Compound & Case & Functional & Electron work function [eV] \\
\hline
S$_{2}$Ta & 2D sheet & rev-vdW-DF2 & 6.14 \\